[HSE06] La3ScO6 (Amm2, orthorhombic), (010) facet, t_film = 14.0 Å (remark: doubtful: the cell's symmetry or starting geometry may have kept it from a lower structure): surface energy σ = 1.51 J/m^2
[r2SCAN+rVV10] CrRh8 (I4/mmm), (110) surface, 11.3 Å film: surface energy σ = 2.92 J/m^2
[PBEsol] BaSr3Sb2O (I4mm), (100) surface, 5.0 Å film: surface energy σ = 0.59 J/m^2
[PBEsol] Ni2AuSn4 (R-3m, rhombohedral), (10-11) facet, t_film = 10.9 Å: surface energy σ = 0.88 J/m^2
[r2SCAN+SOC] Ca2CdSb2 (Cmc21, orthorhombic), (010) facet, t_film = 8.6 Å (remark: doubtful: it includes the strain energy of another functional's geometry): surface energy σ = 0.62 J/m^2
[r²SCAN] Sr3MgIn (Cmcm, orthorhombic), (001) facet, t_film = 5.8 Å: surface energy σ = 0.49 J/m^2
[HSE06] BaVRuO6 (P312, trigonal), (11-20) facet, t_film = 10.2 Å (remark: not the ground state): surface energy σ = 0.22 J/m^2
[HSE06] Zr4CuSe4S4 (F-43m, cubic), (001) facet, t_film = 15.6 Å (remark: doubtful: it includes the strain energy of another functional's geometry): surface energy σ = 0.42 J/m^2